Computed values

ωB97M-V//ωB97X-D3(BJ) run on gas-phase ion-pair production with cation rearrangement (e⁻ + CF3CH2CHF2 → CHF2CHCF3⁺ + H⁻ + e⁻), parent molecule: 1,1,1,3,3-pentafluoropropane (remark: not checked against measurements) finished: thermodynamic threshold energy at 0 K = 12.67 eV
B3LYP-D4/C-PCM run on the second intermediate in the aqueous cleavage of the Si-H bond of Si(OH)F2-H by OH⁻, 3 further explicit waters, etchant at 1 mol/L, associative path; at this point: with the bond broken and a new group on the center finished: silicon–hydrogen separation along the bond to the leaving group = 4.215 angstrom
LAK on r²SCAN geometries run on In2O3:Sb (Ia-3, 6.25% of In sites, [Sb] = 1.9×10²¹ cm⁻³), periodic supercell, dopant charge state q = 0, site next to 6 O, undoped r2SCAN cell parameters, SOC not included (remark: not checked against measurements) finished: host-core-aligned shift of the valence band maximum (VBM) with doping = -0.069 eV, unfolded weight at the valence band edge E_v = 95 %, Sb contribution to the valence band maximum = 0.3 %
HSE06 run on wurtzite AlN with Mg on 4.17% of the cation sites and Ti on 4.17% of the cation sites, stress-free, one quasi-random Al44Mg2Ti2N48 cell finished: open-circuit LA velocity along c, v_L^D = 10.71 km s⁻¹